First-principles data

## gas-phase dissociative ionization e⁻ + SnMe2(CF3) → SnMe(CF3)⁺ + CH3 + 2 e⁻
r2SCAN-D4//ωB97X-D3(BJ) results
remark: not checked against measurements
minimum energy thermochemically required for the reaction at 0 K: 9.91 eV

## gas-phase ion-pair formation e⁻ + RhCp(CO)(OH2) → Rh(CO)(OH2)⁺ + Cp⁻ + e⁻
PBE0-D3(BJ)//ωB97X-D3(BJ) results
remark: not checked against measurements; a ground state's spin is unsure
minimum energy thermochemically required for the reaction at 0 K: 8.08 eV